| crystal | space group | case | method | surface energy referenced to the bulk and molecular H2 [J/m^2] |
|---|---|---|---|---|
| GeSi3 | R3m | (11-20) surface, 7.8 Å film, hydrogen-capped | GGA-PBEsol | 0.217 |